Calculated properties

compound & space group & system & method & surface formation energy [J m-2] \\
\hline
AuY$_2$P$_2$O(110) surface & C2/m & t$_{film}$ = 3.8 Å & r²SCAN & 0.97 \\